| formula | symmetry | case | theory | computed widest gap in the density of states around EF [eV] | computed electronic gap between occupied and empty levels [eV] |
|---|---|---|---|---|---|
| monoclinic Sn₂PtS₆ | #12 | Cl substitutional on S (next to 1 Pt and 2 Sn), 1 in 18 | rev-vdW-DF2 | 0.836 | 0.000 |
| orthorhombic CsKZnSn | #38 | Rb substitutional on K, 1 in 8 | DFT-HSE06 | 0.716 | 0.716 |